Computed values

## TaRuAu in I4mm, Ga substituting for Au, 1 in 9
DFT (LDA) results
substitution energy: -0.7 eV

## CoFeAs in P-62m, nickel on the iron site (Ni_Fe), 1 out of 9
PET-OMat-S (machine-learned potential) results
substitution energy: -0.2 eV

## stannite CdCu2GeSe4, lithium on the cadmium site (Li_Cd), 1 out of 4
DFT-HSE06 results
remark: doubtful: it includes the strain energy of another functional's geometry
substitution energy: -0.2 eV

## Cu4InSb in F-43m, Pb substituting for Sb, 1 in 4
DFT-HSE06 results
remark: doubtful: it includes the strain energy of another functional's geometry
substitution energy: -0.1 eV